Simulation summary

a-InGaZnO4 at a low density of 4.75 g/cm³, Zn atom (bonded to 4 O; 2.27 Å from the defect) at interstitial H (charge -1; as a hydroxyl; nearest metals Zn at 2.3 Å, Ga at 2.3 Å, In at 2.6 Å, In at 2.8 Å and In at 2.8 Å); r²SCAN (remark: such values missed their lab check; a learned potential made the glass; it may ionize in a larger cell; metals trap two of the electrons, and in HSE06 such forms are almost never as stable as charge +1; includes a lasting rearrangement of the glass); quadrupole coupling C_Q of ⁶⁷Zn: 19.8 MHz; field-gradient asymmetry η: 0.67